Calculated properties

We ran the study of doping limits (r2SCAN+rVV10, against HSE06's band edges) on Na₄W₅S₂₀ (P1) and found that its p-type doping limit above the valence-band top is 0.84 eV, its n-type doping limit below the conduction-band bottom is 0.83 eV and its lower doping limit is 0.83 eV.
We ran r2SCAN on CaCd(AsO₄)(OH) (Pnnm) and found that its magnetic moment is 0.0 μB/atom.